First-principles data

Formula & Symmetry & Functional & Remark & net spin moment [μ_B/atom] \\
\hline
Dy$_{2}$O$_{2}$(SO$_{4}$) & C2/c & r2SCAN+rVV10 & 4f moments left out & 0.00 \\
Tm$_{2}$CuO$_{4}$ & P2$_{1}$/c & r2SCAN+U & 4f moments left out & 0.00 \\
TaBeB & P$\bar{6}$m2 & r2SCAN meta-GGA & - & 0.00 \\
CsAsF4 & P21 & PBE0 & - & 0.00 \\